Computed values

When a (100)-oriented film of TaCoNi2 (about 7 Å thick, with Ru for the outermost Co) is calculated with r²SCAN, the WF is 4.60 eV.
When a (10-10)-oriented surface of Zr2Co3Al in P63/mmc, No. 194 (13.1 Å film) is calculated with HSE03, the WF is 3.69 eV.
When a (101)-oriented surface of silver(II) fluoride in I4/mcm, No. 140 (8.6 Å film) is calculated with GGA-PBEsol, the WF is 6.75 eV.
When a (11-20)-oriented surface of SrLaPt2P2 in P-3m1, No. 164 (4.1 Å film) is calculated with r²SCAN, the WF is 3.53 eV.
We ran r2SCAN+D3(BJ) on the neutral Se vacancy (next to 3 Mo) in a sheet of NbMo2Se6 (27-atom cell) (remark: doubtful) and found that its WF is 5.45 eV.
We ran r²SCAN on a (101)-oriented surface of Y5CuGa4 in P4/mmm, No. 123 (10.2 Å film) and found that its WF is 3.72 eV.
We ran HSEsol on a (100)-oriented surface of CaPt2Ga2 in I4/mmm, No. 139 (4.1 Å film) and found that its WF is 3.66 eV.
We ran HSE on a (110)-oriented surface of HfPtNiIn in F-43m, No. 216 (6.8 Å film) and found that its WF is 4.15 eV.
We ran WC on a (10-10)-oriented surface of Mg5In in R32, No. 155 (7.9 Å film) and found that its WF is 3.17 eV.
When a (101)-oriented surface of IrPtSn4 in P4/mmm, No. 123 (7.4 Å film) is calculated with r²SCAN, the WF is 4.25 eV.
When a (101)-oriented surface of Ir4Rh3 in I4/mmm, No. 139 (8.0 Å film) is calculated with vdW-DF2, the WF is 5.28 eV.
When a (101)-oriented surface of BaAl2Ge2 in I4/mmm, No. 139 (12.1 Å film) is calculated with LDA, the WF is 4.10 eV.